First-principles data

formula; symmetry; method; crystallographic density Dx [g/cm3]; average nearest-neighbor distance [Å]; lattice parameter a [Å]; unit-cell parameter c [Å]; avg. NN distance at the Pd site (12 neighbors) [Å]
tetragonal AuPd3; I4/mmm, #139; DFT-PBEsol; 14.17; 2.773; 3.933; 7.822; 2.776